Simulation summary

r2SCAN+SOC run on Hg2ZnS3 (Cmc21), holes in the valence band (remark: The undoped crystal's own electrons and holes change the coefficient by 10 μV/K or more up to 10¹⁸ per cm³ at 600 K and up to 10¹⁹ at 900 K, and the second set's often at heavier doping and lower temperature too. Those values, of which some even have their sign reversed, hang on the gap, and on giving electrons and holes the same relaxation time. r2SCAN usually makes a gap too narrow. HSE06 gives these bands a gap of 1.25 eV) finished: maximum PF/τ at 300 K = 8.1 ×10¹⁰ W/(m K² s), maximum PF/τ at 600 K = 27 ×10¹⁰ W/(m K² s), maximum PF/τ at 900 K = 46 ×10¹⁰ W/(m K² s)